Computed values

Formula, Space group, Case, Theory, Remark, Result
3C-CSi, -, "Pt on the Si site (Pt(Si)), total magnetization (μB): 2 for q = 0, 3 for q = -1", DFT-r2SCAN, the spin is unsure, mass-weighted displacement ΔQ between the charge states (0/-1) 0.70 amu^½ Å; largest displacement of an atom between the charge states (0/-1) 0.05 Å
diamond cubic Si, Fd-3m, "C on Si's site next to interstitial Fe, net spin 3 μB at charge +1 and 2 μB at charge 0, in a metastable form at charge 0", DFT-HSE06, the pair isn't bound at some charges, mass-weighted displacement ΔQ between the charge states (+1/0) 1.18 amu^½ Å; largest displacement of an atom between the charge states (+1/0) 0.06 Å